{"compound": "Sr2Cu4AsSb3", "space_group": "P-4m2", "system": "neutral Sb-on-Cu antisite (site 2 of 3), 30-atom cell, from the pure elements", "method": "SevenNet-l3i5 (machine-learned potential)", "defect formation enthalpy ΔH_f [eV]": 1.25}
{"compound": "Al5InN3P3", "space_group": "P3m1, No. 156", "system": "neutral N self-interstitial (N_{i}), supercell size: 48 atoms, reference: pure elements", "method": "r2SCAN-L", "remark": "doubtful: it includes the strain energy of another functional's geometry", "defect formation enthalpy ΔH_f [eV]": -0.83}
{"compound": "AgPt9V2", "space_group": "P4/mmm, No. 123", "system": "neutral Pt monovacancy (v_{Pt}) (site 2 of 4), supercell size: 24 atoms, reference: pure elements", "method": "r2SCAN meta-GGA", "defect formation enthalpy ΔH_f [eV]": 1.68}
{"compound": "Nb2ZrMgO8", "space_group": "P2, No. 3", "system": "neutral O monovacancy (VO) (site 3 of 4), supercell size: 48 atoms, reference: pure elements", "method": "HSE06 hybrid DFT", "defect formation enthalpy ΔH_f [eV]": 6.44}
{"compound": "Al3ZnMg3Ge2", "space_group": "P31m, No. 157", "system": "neutral Al monovacancy (VAl), supercell size: 27 atoms, reference: pure elements", "method": "PET-OMat-S (machine-learned potential)", "defect formation enthalpy ΔH_f [eV]": 0.27}
{"compound": "Sn2Pd", "space_group": "Fm-3m, No. 225", "system": "neutral Sn monovacancy (VSn), 24-atom supercell, Pd-rich conditions", "method": "MACE-MPA-0 (machine-learned potential)", "defect formation enthalpy ΔH_f [eV]": 0.39}
{"compound": "ZnIr3W2", "space_group": "P4/mmm, No. 123", "system": "neutral Ir monovacancy (VIr) (next to 4 Ir, 4 W and 4 Zn), supercell size: 24 atoms, reference: pure elements", "method": "GGA-PBEsol", "defect formation enthalpy ΔH_f [eV]": 2.50}
{"compound": "Li2MnZrSe4", "space_group": "P2/m", "system": "neutral Zr vacancy, 32-atom cell, from the pure elements", "method": "DFT-LDA", "remark": "not the ground state; doubtful: it includes the strain energy of another functional's geometry", "defect formation enthalpy ΔH_f [eV]": 4.57}